gas-phase dissociative electron attachment e⁻ + Cu(allyl)2 → Cu(allyl)⁻ (rearranged) + allyl by ωB97M-V//ωB97X-D3(BJ) (remark: not checked against measurements) -> 0 K thermochemical limit for the reaction 0.80 eV
gas-phase ion-pair formation e⁻ + GaH2(NEtMe) → GaH2⁻ + NEtMe⁺ (rearranged) + e⁻ by r²SCAN-D4//ωB97X-D3(BJ) (remark: not checked against measurements) -> 0 K thermochemical limit for the reaction 7.45 eV
ion-pair production in the gas phase (e + RuClBr2 → RuBr2⁺ + Cl⁻ + e) by r²SCAN-D4//ωB97X-D3(BJ) (remark: not checked against measurements; a ground state's spin is unsure) -> 0 K thermochemical limit for the reaction 8.35 eV
the gas-phase dissociative ionization e⁻ + SiS2 → SiS⁺ + S + 2 e⁻ by B2GP-PLYP-D3(BJ)//ωB97X-D3(BJ) (remark: not checked against measurements) -> 0 K thermochemical limit for the reaction 13.69 eV